Calculated properties

Crystal	Case	Theory	Remark	Initial-state O 1s binding-energy shift (relative to its element's mean in the defect-free film) [eV]	Initial-state O 1s binding-energy shift (relative to the same atom without the defect) [eV]
amorphous InGaZnO4 (cooled at 270 K/ps)	O atom (bonded to 1 In, 1 Ga and 1 Zn; 3.12 Å from the defect) at interstitial H (charge +1; as a hydroxyl; nearest metals Ga at 2.4 Å, Zn at 2.4 Å, Zn at 2.6 Å, Zn at 2.9 Å and Zn at 3.2 Å)	r2SCAN meta-GGA	not checked against measurements; a learned potential made the glass; without the cell's charged background, about 0.2 eV higher per unit of positive charge; with the core hole its sign may differ	0.01	0.45